DD-PBE0 on HSE06 geometries predicts that a complex of a missing Al atom and a substitutional Zr impurity at the Al site in wurtzite AlN (charge 0, spin 1, about Cs symmetry, nucleus: Al with 4 N at 1.87 to 1.89 Å, 1.87 Å from the atom with the most spin, mean of 2 alike, the lower in isotropic coupling's size of 2 such) (remark: the isotropic part lacks core polarization) has an isotropic ²⁷Al hyperfine coupling a of -14.6 MHz and an axial ²⁷Al hyperfine coupling b (A∥ = a + 2b) of 0.61 MHz. DD-PBE0 on HSE06 geometries gives a complex of a substitutional Zr impurity at the Al site and a substitutional Y impurity at the Al site in corundum (Al2O3) (charge 0, spin 1/2, about C3 symmetry, nucleus: Al with 6 O at 1.84 to 2.01 Å, 3.52 Å from the atom with the most spin, mean of 3 alike) (remark: the isotropic part lacks core polarization) an isotropic ²⁷Al hyperfine coupling a of 3.61 MHz and an axial ²⁷Al hyperfine coupling b (A∥ = a + 2b) of 0.56 MHz.